Relaxed structures from a DFT study of these cases:
- a regular Si-Si bond with added H near the interface of SiO2 on relaxed Si0.25Ge0.75(001)
- a regular Si-Si bond near the interface of SiO2 on relaxed Si0.25Ge0.75(001)

They can include metastable forms and reference structures, such as a clean host or a free molecule. Learned potentials proposed many of the starting structures, and made any amorphous part.

A periodic cell (Ge70H5O72Si66, net moment 1 μB), relaxed in r2SCAN:
213
Lattice="11.2212 0 0 0 11.2212 0 0.0683 0.5976 30.4881" pbc="T T T"
H 2.697 8.438 0.008
O 10.595 5.58 0.111
O 11.091 0.252 0.416
O 3.586 11.139 0.428
Ge 6.693 1.158 0.5
Ge 1.675 7.415 0.499
O 5.367 9.301 0.456
H 3.018 3.033 0.656
Si 4.031 4.113 0.702
Si 0.938 1.431 0.781
Si 6.927 6.539 0.754
Si 9.682 4.49 0.899
Si 10.048 10.299 0.867
Si 5.91 8.405 1.72
Si 2.764 0.384 1.801
Ge 5.696 2.925 1.922
Ge 2.856 5.806 1.915
Ge 8.332 0.166 2.048
Ge 0.111 8.618 1.99
Ge 11.083 3.018 2.096
Ge 8.411 5.755 2.36
Ge 4.322 7.244 3.246
Ge 4.189 1.589 3.336
Ge 1.596 10.03 3.309
Ge 1.423 4.408 3.382
Ge 7.03 9.84 3.364
Ge 9.716 1.593 3.503
Ge 9.912 7.274 3.489
Ge 7.011 4.224 3.551
Ge 0.039 0.134 4.743
Si 2.93 8.609 4.722
Ge 5.572 11.308 4.73
Si 2.832 2.998 4.756
Ge 5.57 5.749 4.781
Si 8.477 8.614 4.838
Ge 0.029 5.768 4.851
Si 8.424 2.942 4.958
Ge 1.437 1.59 6.135
Ge 1.498 7.224 6.138
Ge 7.06 7.163 6.149
Ge 7 1.498 6.194
Si 4.18 4.361 6.17
Si 9.833 4.364 6.223
Si 4.218 9.954 6.168
Si 9.86 9.984 6.177
Ge 5.631 8.585 7.549
Ge 0.023 2.972 7.574
Ge 5.591 2.964 7.558
Ge 2.835 5.77 7.574
Ge 8.446 5.759 7.593
Ge 0.035 8.595 7.562
Ge 2.837 11.368 7.551
Ge 8.466 11.351 7.584
Ge 4.202 1.575 9.008
Ge 9.841 1.572 9.005
Ge 7.041 4.333 9.001
Ge 1.435 4.359 9.002
Ge 4.228 7.191 8.992
Ge 9.832 7.195 9.004
Ge 1.448 9.972 9.012
Ge 7.052 9.953 8.998
Si 2.841 2.993 10.397
Si 8.467 2.968 10.39
Ge 11.213 5.738 10.404
Ge 5.607 5.75 10.395
Si 2.855 8.583 10.398
Si 8.434 8.588 10.393
Ge 5.635 11.376 10.404
Ge 11.242 11.372 10.427
Si 9.801 9.959 11.748
Ge 1.461 1.611 11.801
Ge 7.078 1.597 11.793
Si 9.818 4.328 11.784
Si 4.205 4.363 11.775
Ge 1.447 7.154 11.761
Ge 7.031 7.182 11.774
Si 4.236 9.962 11.76
Ge 8.421 5.724 13.15
Ge 11.177 8.541 13.091
Ge 11.24 3.008 13.222
Ge 5.651 3.051 13.165
Ge 2.819 5.713 13.208
Ge 5.586 8.572 13.19
Ge 2.904 11.388 13.155
Ge 8.479 11.366 13.188
Ge 1.386 9.96 14.418
Ge 4.336 1.608 14.586
Ge 9.838 1.602 14.638
Ge 9.832 7.088 14.557
Ge 4.135 7.186 14.633
Ge 7.08 9.921 14.581
Ge 1.444 4.341 14.735
Ge 6.993 4.46 14.686
Si 8.506 8.53 15.93
Si 2.66 8.598 15.915
Si 8.424 3.021 15.991
Ge 0.079 11.348 15.957
Ge 5.753 11.366 16.002
Si 2.882 2.874 16.055
Ge 11.237 5.818 16.14
Ge 5.557 5.921 16.143
Ge 3.765 10.37 17.033
Si 2.037 0.861 17.131
Si 10.306 9.512 17.112
Si 7.21 1.55 17.341
Si 0.833 7.839 17.253
Si 4.263 4.304 17.397
Si 7.052 7.394 17.42
Ge 9.896 4.213 17.494
H 10.913 3.169 17.981
O 8.413 0.898 18.287
O 7.734 6.286 18.388
O 6.477 8.559 18.444
Si 5.553 2.673 18.55
O 3.295 5.085 18.519
H 3.964 10.016 18.503
O 9.889 9.937 18.654
O 1.86 0.806 18.792
O 1.033 7.718 18.902
O 4.362 1.622 18.986
Si 8.88 5.522 19.229
Si 9.002 11.08 19.381
Si 2.924 1.595 19.727
O 0.885 5.237 19.668
Si 2.372 4.631 19.775
O 9.944 6.636 19.766
O 2.262 3.048 19.857
O 6.254 3.164 19.928
Si 6.641 9.157 19.944
Si 0.325 6.729 19.971
O 7.702 10.369 20.046
O 9.962 0.618 20.466
O 8.155 4.858 20.526
O 5.198 9.689 20.49
Si 6.721 4.265 20.995
O 5.564 5.396 21.05
O 7.123 7.986 20.977
O 3.19 1.002 21.19
O 2.967 5.122 21.184
O 3.968 7.502 21.279
O 0.665 7.202 21.474
Si 4.215 5.966 21.721
Si 4.415 8.988 21.735
Si 10.559 11.476 21.941
O 3.128 9.83 22.207
O 10.037 9.969 22.176
O 0.949 11.449 22.177
O 6.896 3.5 22.395
Si 2.557 11.346 22.378
Si 6.923 7.966 22.588
O 5.539 8.779 22.913
O 9.926 1.265 23.026
O 6.864 6.453 23.139
Si 0.506 6.934 23.056
O 11.005 5.514 23.337
O 4.213 5.82 23.333
O 8.152 8.626 23.346
Si 9.649 9.145 23.496
O 10.768 8.03 23.736
O 3.087 0.656 23.815
O 1.932 7.009 23.794
Si 6.595 3.044 23.909
O 5.233 2.191 24.013
O 7.763 2.036 24.381
Si 9.374 1.969 24.37
O 9.929 3.463 24.403
Si 3.203 6.323 24.499
Si 10.147 5.026 24.618
Si 7.154 5.912 24.644
Si 4.099 1.397 24.847
O 6.545 4.412 24.799
O 8.756 5.826 24.798
O 9.58 10.069 24.786
O 2.777 5.054 25.387
O 3.934 7.416 25.433
O 9.863 1.205 25.713
O 3.246 2.495 25.652
O 6.523 6.985 25.694
O 4.761 11.606 25.941
O 10.99 5.271 25.969
Si 10.21 10.875 25.995
O 0.597 10.652 26.077
Si 3.245 3.907 26.414
Si 5.199 7.617 26.424
O 5.253 9.187 26.832
O 4.678 4.255 27.073
Si 4.515 10.593 27.194
O 2.908 10.409 27.34
O 9.572 10.303 27.371
Si 1.418 10.988 27.441
Si 10.739 5.1 27.547
O 1.305 1.361 27.627
O 2.221 3.807 27.637
O 5.014 6.773 27.793
O 9.234 5.585 27.924
O 10.926 3.542 27.997
Si 5.226 5.229 28.24
Si 1.135 2.817 28.279
O 0.607 6.051 28.291
O 6.784 4.832 28.411
O 5.033 11.169 28.639
Si 10.313 9.746 28.697
O 0.64 10.269 28.67
O 10.398 8.144 28.819
Si 8.104 5.471 29.073
Si 0.213 7.072 29.492
O 4.449 5.05 29.63
O 7.661 6.918 29.725
H 7.466 2.319 29.759
O 1.412 2.707 29.85
O 9.489 10.316 29.959
O 8.695 4.506 30.254
Si 5.106 11.342 30.274

A periodic cell (Ge70H5O72Si66, charge -1), relaxed in r2SCAN:
213
Lattice="11.2212 0 0 0 11.2212 0 0.0683 0.5976 30.4881" pbc="T T T"
H 2.696 8.422 0.039
O 10.57 5.618 0.124
O 3.586 11.107 0.434
O 11.102 0.258 0.463
Ge 6.67 1.184 0.524
Ge 1.697 7.379 0.543
O 5.399 9.305 0.458
Si 3.672 3.761 0.566
H 5.807 5.64 0.692
Si 6.964 6.568 0.739
Si 0.962 1.455 0.772
Si 9.68 4.512 0.917
Si 10.06 10.304 0.897
Si 5.932 8.423 1.739
Si 2.781 0.421 1.791
Ge 5.576 2.975 1.846
Ge 2.91 5.694 1.851
Ge 0.123 8.611 2.008
Ge 8.328 0.184 2.051
Ge 11.104 3.038 2.092
Ge 8.403 5.757 2.387
Ge 4.308 7.219 3.213
Ge 4.207 1.592 3.338
Ge 1.614 10.043 3.298
Ge 1.435 4.428 3.383
Ge 7.043 9.848 3.372
Ge 9.727 1.612 3.492
Ge 6.979 4.19 3.518
Ge 9.912 7.269 3.498
Ge 0.047 0.14 4.731
Si 2.945 8.611 4.705
Ge 5.575 11.307 4.732
Si 2.833 2.997 4.75
Ge 5.576 5.746 4.759
Si 8.484 8.617 4.846
Si 8.426 2.957 4.945
Ge 0.034 5.767 4.858
Ge 1.443 1.593 6.132
Ge 1.508 7.232 6.128
Ge 7.056 7.16 6.142
Ge 7.013 1.502 6.184
Si 4.186 4.365 6.159
Si 9.834 4.365 6.224
Si 4.222 9.95 6.167
Si 9.87 9.993 6.174
Ge 2.844 0.151 7.547
Ge 5.598 2.967 7.547
Ge 5.636 8.586 7.546
Ge 0.031 2.975 7.571
Ge 2.843 5.774 7.566
Ge 8.448 5.763 7.589
Ge 0.047 8.601 7.556
Ge 8.474 11.358 7.581
Ge 4.208 1.582 9.003
Ge 9.849 1.577 9.005
Ge 7.045 4.335 8.997
Ge 1.443 4.363 8.999
Ge 4.234 7.193 8.99
Ge 9.838 7.201 8.997
Ge 1.457 9.976 9.01
Ge 7.059 9.957 8.993
Si 2.851 3.001 10.396
Si 8.473 2.974 10.389
Ge 11.218 5.743 10.399
Ge 5.613 5.752 10.393
Si 2.862 8.587 10.398
Si 8.442 8.594 10.391
Ge 0.028 11.376 10.425
Ge 5.641 11.38 10.399
Si 9.809 9.964 11.748
Ge 1.47 1.617 11.798
Ge 7.085 1.601 11.791
Si 9.825 4.334 11.782
Si 4.213 4.368 11.778
Ge 1.452 7.158 11.758
Ge 7.038 7.185 11.771
Si 4.244 9.968 11.759
Ge 11.185 8.546 13.092
Ge 11.247 3.013 13.22
Ge 5.66 3.055 13.166
Ge 2.825 5.719 13.209
Ge 8.428 5.729 13.151
Ge 5.594 8.576 13.189
Ge 2.912 11.393 13.154
Ge 8.486 11.37 13.189
Ge 1.394 9.965 14.419
Ge 4.343 1.612 14.587
Ge 9.845 1.607 14.638
Ge 9.84 7.094 14.559
Ge 4.142 7.193 14.633
Ge 7.088 9.924 14.583
Ge 1.451 4.346 14.735
Ge 7.001 4.463 14.688
Si 8.514 8.534 15.935
Si 2.667 8.602 15.917
Si 8.431 3.023 15.995
Ge 0.088 11.354 15.959
Ge 5.759 11.367 16.003
Si 2.888 2.879 16.058
Ge 11.246 5.823 16.142
Ge 5.563 5.926 16.144
Ge 3.771 10.375 17.037
Si 2.044 0.867 17.135
Si 10.316 9.518 17.115
Si 7.216 1.55 17.344
Si 0.841 7.843 17.256
Si 4.268 4.309 17.398
Si 7.059 7.395 17.422
Ge 9.903 4.218 17.497
H 10.921 3.178 17.992
O 8.412 0.9 18.304
O 7.736 6.287 18.395
Si 5.56 2.679 18.547
O 3.298 5.086 18.524
O 6.488 8.559 18.453
H 3.968 10.021 18.508
O 9.902 9.945 18.66
O 1.868 0.812 18.798
O 1.042 7.724 18.908
O 4.37 1.634 18.999
Si 8.888 5.526 19.231
Si 9.012 11.082 19.39
Si 2.93 1.602 19.734
O 0.89 5.245 19.68
Si 2.376 4.637 19.781
O 9.949 6.645 19.766
O 2.264 3.054 19.87
O 6.275 3.17 19.92
Si 0.329 6.738 19.977
Si 6.652 9.153 19.953
O 7.719 10.36 20.06
O 9.97 0.624 20.476
O 8.166 4.867 20.534
O 5.211 9.693 20.495
Si 6.735 4.263 20.998
O 7.122 7.978 20.988
O 5.57 5.385 21.061
O 3.194 1.007 21.198
O 2.973 5.13 21.188
O 3.99 7.502 21.285
O 0.661 7.218 21.479
Si 4.225 5.966 21.731
Si 4.428 8.991 21.739
Si 10.567 11.487 21.952
O 3.135 9.828 22.201
O 10.024 9.991 22.198
O 0.958 11.44 22.179
O 6.916 3.487 22.39
Si 2.566 11.344 22.384
Si 6.923 7.961 22.6
O 5.55 8.794 22.92
O 9.959 1.294 23.033
Si 0.505 6.951 23.064
O 6.839 6.454 23.16
O 10.984 5.541 23.337
O 4.213 5.822 23.34
O 8.166 8.601 23.348
Si 9.647 9.155 23.515
O 10.788 8.062 23.75
O 3.1 0.646 23.82
O 1.935 7.011 23.79
Si 6.612 3.028 23.905
O 5.269 2.144 23.992
O 7.799 2.049 24.388
Si 9.41 1.984 24.388
O 9.971 3.475 24.438
Si 3.199 6.319 24.507
Si 10.146 5.049 24.633
Si 7.13 5.899 24.662
Si 4.127 1.381 24.847
O 6.529 4.394 24.79
O 8.733 5.813 24.795
O 9.543 10.074 24.805
O 2.762 5.042 25.373
O 3.925 7.405 25.451
O 3.291 2.504 25.629
O 9.891 1.202 25.719
O 6.5 6.953 25.728
O 4.78 11.592 25.943
O 10.985 5.345 25.971
Si 10.207 10.865 26.01
O 0.59 10.604 26.064
Si 3.266 3.909 26.406
Si 5.179 7.597 26.463
O 5.254 9.174 26.84
O 4.698 4.286 27.042
Si 4.521 10.583 27.204
O 2.911 10.402 27.313
O 9.576 10.316 27.392
Si 1.423 10.986 27.414
O 1.311 1.365 27.526
Si 10.728 5.111 27.548
O 2.236 3.791 27.618
O 4.97 6.774 27.837
O 10.925 3.534 27.917
O 9.214 5.567 27.915
Si 1.125 2.803 28.224
Si 5.18 5.22 28.285
O 0.599 6.026 28.323
O 6.75 4.885 28.482
O 5.028 11.162 28.643
Si 10.337 9.759 28.714
O 0.652 10.316 28.671
O 10.452 8.158 28.792
Si 8.104 5.509 29.095
Si 0.231 7.079 29.513
O 4.328 4.951 29.601
O 7.761 6.983 29.726
H 7.458 2.308 29.773
O 1.362 2.653 29.787
O 9.516 10.311 29.981
O 8.695 4.53 30.266
Si 5.116 11.346 30.286

A periodic cell (Ge70H5O72Si66, charge -1), relaxed in r2SCAN:
213
Lattice="11.2212 0 0 0 11.2212 0 0.0683 0.5976 30.4881" pbc="T T T"
O 10.496 5.603 0.117
O 3.586 11.121 0.428
O 11.173 0.303 0.473
Ge 6.679 1.134 0.518
Ge 1.668 7.368 0.527
H 8.542 8.12 0.512
O 5.306 9.239 0.483
Si 3.696 3.791 0.593
Si 7.546 7.057 0.749
Si 1.025 1.501 0.796
Si 10.099 10.364 0.857
Si 9.667 4.482 0.955
Si 2.814 0.433 1.805
Ge 5.619 2.98 1.809
Si 5.866 8.349 1.757
Ge 2.892 5.706 1.854
Ge 0.122 8.633 1.984
Ge 8.34 0.161 2.051
Ge 11.12 3.039 2.115
Ge 8.445 5.754 2.441
Ge 4.268 7.213 3.235
Ge 4.25 1.611 3.33
Ge 1.616 10.056 3.291
Ge 1.445 4.431 3.4
Ge 7.044 9.808 3.361
Ge 9.725 1.606 3.494
Ge 6.972 4.209 3.507
Ge 9.966 7.276 3.527
Ge 0.053 0.146 4.734
Si 2.857 2.999 4.748
Si 2.939 8.632 4.713
Ge 5.609 11.312 4.725
Ge 5.57 5.754 4.762
Si 8.503 8.613 4.848
Si 8.436 2.978 4.934
Ge 0.074 5.78 4.89
Ge 1.459 1.596 6.128
Ge 7.068 7.16 6.14
Ge 7.034 1.515 6.18
Si 4.196 4.368 6.169
Si 9.848 4.372 6.225
Ge 1.536 7.247 6.156
Si 4.239 9.965 6.16
Si 9.881 9.996 6.177
Ge 2.858 0.158 7.547
Ge 5.648 8.593 7.54
Ge 0.047 2.98 7.569
Ge 5.613 2.97 7.55
Ge 2.865 5.78 7.583
Ge 8.458 5.764 7.591
Ge 0.056 8.609 7.565
Ge 8.492 11.368 7.58
Ge 4.22 1.587 9.005
Ge 9.867 1.582 9.006
Ge 7.059 4.337 9.001
Ge 1.455 4.368 9.002
Ge 4.256 7.201 8.998
Ge 9.847 7.204 8.999
Ge 1.472 9.983 9.013
Ge 7.072 9.965 8.988
Si 2.863 3.005 10.398
Si 8.488 2.975 10.391
Ge 11.228 5.746 10.402
Ge 5.63 5.756 10.399
Si 2.876 8.591 10.399
Si 8.452 8.6 10.389
Ge 0.043 11.381 10.428
Ge 5.653 11.384 10.4
Si 9.822 9.967 11.747
Ge 1.483 1.621 11.802
Ge 7.097 1.603 11.791
Si 9.837 4.336 11.784
Si 4.225 4.372 11.779
Ge 1.464 7.161 11.759
Ge 7.053 7.19 11.774
Si 4.256 9.971 11.761
Ge 11.196 8.548 13.092
Ge 0.038 3.015 13.223
Ge 5.671 3.057 13.166
Ge 2.835 5.721 13.211
Ge 8.441 5.732 13.152
Ge 5.605 8.578 13.19
Ge 2.923 11.395 13.156
Ge 8.498 11.372 13.189
Ge 1.405 9.966 14.421
Ge 4.354 1.614 14.587
Ge 9.856 1.608 14.639
Ge 9.853 7.094 14.559
Ge 4.151 7.195 14.635
Ge 7.1 9.924 14.582
Ge 1.461 4.348 14.738
Ge 7.011 4.466 14.686
Si 8.524 8.532 15.933
Si 2.676 8.602 15.921
Si 8.439 3.026 15.992
Ge 0.097 11.354 15.961
Ge 5.768 11.367 16
Si 2.898 2.879 16.058
Ge 11.256 5.824 16.146
Ge 5.573 5.926 16.145
Ge 3.781 10.376 17.037
Si 2.054 0.866 17.136
Si 10.325 9.515 17.113
Si 7.222 1.551 17.336
Si 0.85 7.843 17.262
Si 4.276 4.309 17.397
Si 7.068 7.397 17.421
Ge 9.908 4.219 17.498
H 10.923 3.177 17.994
O 8.424 0.9 18.288
O 7.741 6.292 18.4
O 6.496 8.567 18.446
Si 5.569 2.678 18.546
O 3.306 5.087 18.523
H 3.978 10.022 18.508
O 9.904 9.938 18.656
O 1.879 0.81 18.8
O 1.047 7.724 18.915
O 4.381 1.633 19.005
Si 8.892 5.527 19.233
Si 9.019 11.084 19.378
Si 2.939 1.601 19.737
O 0.895 5.241 19.673
Si 2.382 4.636 19.778
O 9.954 6.643 19.768
O 2.273 3.053 19.868
O 6.29 3.17 19.913
Si 6.658 9.163 19.945
Si 0.334 6.732 19.979
O 7.723 10.373 20.052
O 9.985 0.627 20.456
O 8.172 4.868 20.539
O 5.217 9.702 20.488
Si 6.737 4.266 20.993
O 5.573 5.39 21.042
O 7.129 7.99 20.979
O 3.197 1.01 21.204
O 2.976 5.132 21.185
O 3.993 7.506 21.259
O 0.664 7.194 21.487
Si 4.231 5.973 21.715
Si 4.428 8.992 21.724
Si 10.571 11.479 21.934
O 3.13 9.823 22.184
O 10.04 9.972 22.153
O 0.959 11.445 22.187
O 6.896 3.493 22.389
Si 2.569 11.339 22.384
Si 6.926 7.969 22.591
O 5.545 8.79 22.91
O 9.933 1.274 23.009
O 6.851 6.458 23.142
Si 0.514 6.945 23.075
O 4.229 5.841 23.325
O 8.165 8.619 23.34
O 11.018 5.534 23.388
Si 9.655 9.158 23.483
O 10.785 8.058 23.74
O 3.118 0.619 23.823
O 1.949 7.026 23.793
Si 6.596 3.035 23.904
O 5.231 2.188 24.009
O 7.762 2.019 24.366
Si 9.374 1.976 24.353
O 9.899 3.48 24.365
Si 3.201 6.299 24.496
Si 10.126 5.033 24.643
Si 7.138 5.91 24.648
O 9.577 10.112 24.748
O 6.55 4.401 24.791
O 8.74 5.846 24.788
Si 4.126 1.368 24.86
O 2.748 4.986 25.3
O 3.913 7.352 25.484
O 9.881 1.228 25.695
O 3.249 2.442 25.669
O 6.503 6.967 25.704
O 4.828 11.587 25.938
O 10.908 5.243 26.027
O 0.617 10.67 26.018
Si 10.229 10.893 25.965
Si 3.211 3.882 26.383
Si 5.184 7.573 26.467
O 5.241 9.152 26.839
O 4.634 4.265 27.035
Si 4.541 10.579 27.197
O 9.603 10.299 27.329
O 2.928 10.45 27.276
Si 1.432 11.003 27.391
O 1.261 1.366 27.599
O 2.143 3.817 27.565
Si 10.641 5.082 27.61
O 5.02 6.735 27.836
O 10.872 3.526 28.047
O 9.125 5.521 27.998
Si 1.1 2.819 28.269
Si 5.148 5.174 28.283
O 0.505 6.065 28.314
O 6.691 4.733 28.511
O 0.687 10.237 28.606
Si 10.343 9.79 28.679
O 5.041 11.124 28.653
O 10.348 8.192 28.876
Si 8.003 5.396 29.174
Si 0.155 7.09 29.529
O 4.269 4.963 29.593
H 7.461 2.221 29.747
O 1.448 2.712 29.818
O 7.51 6.817 29.802
O 9.57 10.506 29.886
Si 5.107 11.294 30.3
O 8.65 4.464 30.351
H 2.736 8.987 30.474

A periodic cell (Ge70H5O72Si66, charge -1), relaxed in r2SCAN:
213
Lattice="11.2212 0 0 0 11.2212 0 0.0683 0.5976 30.4881" pbc="T T T"
O 10.588 5.551 0.065
O 11.113 0.33 0.322
O 3.576 11.138 0.432
Ge 6.675 1.165 0.494
Ge 1.645 7.424 0.476
O 5.375 9.312 0.459
H 5.622 5.621 0.649
Si 7.003 6.635 0.616
Si 4.416 4.491 0.681
Si 0.967 1.473 0.812
Si 10.078 10.373 0.827
Si 9.663 4.498 0.895
Si 6.002 8.423 1.699
Si 2.752 0.37 1.816
Ge 5.597 2.861 1.914
Ge 2.8 5.771 1.868
Ge 8.341 0.191 2.031
Ge 0.099 8.66 1.966
Ge 11.055 3.026 2.11
Ge 8.358 5.786 2.309
Ge 4.347 7.223 3.185
Ge 7.016 9.872 3.348
Ge 1.594 10.027 3.314
Ge 4.141 1.57 3.364
Ge 1.397 4.413 3.382
Ge 9.884 7.281 3.448
Ge 9.698 1.602 3.514
Ge 6.97 4.221 3.503
Ge 0.031 0.139 4.741
Ge 5.588 0.122 4.739
Si 2.955 8.601 4.698
Si 2.811 3.014 4.757
Ge 0.017 5.798 4.834
Ge 5.558 5.75 4.76
Si 8.464 8.634 4.808
Si 8.4 2.971 4.946
Ge 1.426 1.598 6.136
Ge 1.5 7.237 6.126
Ge 7.053 7.175 6.124
Ge 6.994 1.53 6.213
Si 4.176 4.372 6.165
Si 9.824 4.382 6.209
Si 4.23 9.963 6.153
Si 9.847 9.989 6.166
Ge 2.839 0.149 7.541
Ge 5.628 8.593 7.536
Ge 8.471 0.153 7.575
Ge 5.589 2.993 7.568
Ge 11.23 2.987 7.566
Ge 2.837 5.788 7.562
Ge 8.437 5.771 7.579
Ge 0.037 8.61 7.552
Ge 4.2 1.586 9.003
Ge 9.842 1.581 9.008
Ge 1.437 4.37 8.99
Ge 7.037 4.357 9.005
Ge 4.233 7.201 8.99
Ge 9.831 7.204 8.992
Ge 1.448 9.982 9.01
Ge 7.056 9.965 8.984
Si 2.842 3.005 10.396
Si 8.467 2.982 10.384
Ge 11.215 5.749 10.395
Ge 5.61 5.768 10.407
Si 2.859 8.595 10.392
Si 8.437 8.601 10.388
Ge 0.029 11.386 10.428
Ge 5.638 11.385 10.395
Si 9.81 9.968 11.745
Ge 1.466 1.622 11.804
Ge 7.08 1.607 11.79
Si 9.821 4.341 11.779
Si 4.21 4.371 11.781
Ge 1.452 7.164 11.757
Ge 7.037 7.197 11.781
Si 4.241 9.974 11.757
Ge 11.181 8.547 13.093
Ge 11.245 3.022 13.217
Ge 5.657 3.061 13.17
Ge 2.825 5.723 13.21
Ge 8.43 5.737 13.152
Ge 5.593 8.588 13.193
Ge 2.916 11.402 13.152
Ge 8.485 11.374 13.185
Ge 1.398 9.967 14.415
Ge 4.347 1.614 14.593
Ge 9.846 1.611 14.634
Ge 9.842 7.094 14.568
Ge 4.145 7.197 14.636
Ge 7.09 9.929 14.588
Ge 1.45 4.35 14.734
Ge 7.004 4.469 14.691
Si 8.514 8.531 15.94
Si 2.669 8.605 15.919
Si 8.433 3.027 15.992
Ge 0.088 11.354 15.954
Ge 5.768 11.373 16.01
Si 2.888 2.882 16.054
Ge 11.251 5.826 16.146
Ge 5.57 5.932 16.149
Ge 3.776 10.377 17.038
Si 2.045 0.868 17.131
Si 10.32 9.514 17.109
Si 7.226 1.554 17.345
Si 0.844 7.843 17.261
Si 4.271 4.309 17.389
Si 7.068 7.393 17.442
Ge 9.913 4.212 17.496
H 10.928 3.17 17.993
O 8.434 0.915 18.301
O 7.746 6.278 18.411
Si 5.561 2.679 18.536
O 3.314 5.089 18.527
O 6.509 8.549 18.49
H 3.969 10.022 18.511
O 9.905 9.938 18.655
O 1.868 0.815 18.796
O 1.041 7.725 18.917
O 4.377 1.626 18.992
Si 8.9 5.509 19.238
Si 9.027 11.087 19.378
Si 2.938 1.597 19.727
O 0.91 5.24 19.689
Si 2.397 4.634 19.783
O 9.958 6.625 19.787
O 2.282 3.051 19.876
O 6.247 3.188 19.918
Si 0.339 6.729 19.982
Si 6.681 9.164 19.979
O 7.733 10.383 20.064
O 9.997 0.618 20.462
O 8.181 4.838 20.542
O 5.239 9.7 20.523
Si 6.734 4.267 20.995
O 7.171 8.014 21.036
O 5.61 5.43 21.062
O 3.198 0.995 21.19
O 3.007 5.12 21.19
O 3.994 7.509 21.278
O 0.677 7.197 21.489
Si 4.248 5.976 21.722
Si 4.441 8.989 21.749
Si 10.575 11.46 21.934
O 3.141 9.818 22.204
O 10.041 9.954 22.164
O 0.963 11.427 22.186
O 6.862 3.487 22.393
Si 2.571 11.333 22.375
Si 6.949 7.989 22.644
O 5.547 8.779 22.946
O 9.94 1.249 23.016
Si 0.518 6.931 23.07
O 6.901 6.476 23.198
O 4.249 5.837 23.334
O 11.014 5.518 23.366
O 8.161 8.671 23.422
Si 9.676 9.162 23.512
O 10.784 8.034 23.746
O 3.111 0.631 23.811
O 1.948 6.998 23.804
Si 6.593 3.03 23.911
O 5.207 2.222 24.064
O 7.729 1.961 24.336
Si 9.342 1.963 24.332
O 9.801 3.488 24.293
Si 3.216 6.291 24.498
Si 10.138 5.009 24.627
Si 7.188 5.911 24.695
O 6.623 4.391 24.809
O 9.686 10.125 24.772
Si 4.101 1.36 24.87
O 8.793 5.877 24.864
O 2.784 4.977 25.316
O 3.925 7.355 25.48
O 9.856 1.267 25.703
O 3.206 2.412 25.696
O 6.512 6.934 25.769
O 4.779 11.551 25.937
O 11.01 5.092 25.975
Si 10.252 10.949 26.001
O 0.643 10.802 26.111
Si 3.243 3.862 26.384
Si 5.177 7.559 26.489
O 5.24 9.132 26.885
O 4.702 4.213 26.988
Si 4.526 10.562 27.217
O 9.602 10.337 27.35
O 2.92 10.389 27.355
Si 1.455 11.019 27.504
O 2.238 3.84 27.624
Si 10.752 5.029 27.564
O 1.413 1.369 27.823
O 4.953 6.7 27.849
O 9.221 5.471 27.868
O 10.989 3.516 28.129
Si 5.182 5.134 28.23
O 0.577 6.073 28.239
Si 1.233 2.857 28.398
O 6.749 4.821 28.455
O 5.04 11.168 28.643
Si 10.315 9.753 28.685
O 0.653 10.233 28.669
O 10.367 8.148 28.796
Si 8.113 5.452 29.045
Si 0.19 7.075 29.464
O 4.321 4.777 29.552
O 7.779 6.955 29.609
H 7.41 2.355 29.746
O 9.502 10.358 29.934
O 1.586 2.845 29.963
O 8.675 4.505 30.25
Si 5.102 11.346 30.287
H 2.765 9.005 30.451
